First-principles data

reaction AlI3* → AlI2* + I* on Al-terminated γ-TiAl(110) precovered with 8.8 Cl per nm², cell cross-section 1.37 nm^2 by harmonic transition-state theory on optB88-vdW//rev-vdW-DF2 (remark: the same calculation in rev-vdW-DF2 missed its lab check on clean surfaces' barriers; the layer has a lower arrangement that the search missed; the surface itself rearranges; the layer rearranges into a higher form than its reference, and a lower one may exist; the search may have missed a lower arrangement of the layer; may include a further rebuilding of the surface; the layer is metastable; any barrier to entering the layer is left out; may be too fast, as any rise to the separated fragments isn't counted) → log10(reaction probability per collision from the gas) at 300 °C, site blocking by the layer ignored 0.0
amorphous multicomponent oxide with In, Ga and Zn cations in a mole ratio of 1:3:6, O atom (bonded to 1 In, 1 Ga and 2 Zn; 3.51 Å from the defect) at an O vacancy (charge 0; the missing O was bonded to 1 Ga and 3 Zn; nearest metals Ga at 1.4 Å, Zn at 1.7 Å, Zn at 1.8 Å, Zn at 2.5 Å and Zn at 3.5 Å) by r2SCAN (remark: such values missed their lab check; a learned potential made the glass) → electric quadrupole coupling constant C_Q of the O-17 nucleus 3.57 MHz, asymmetry ηQ of the quadrupole coupling tensor 0.48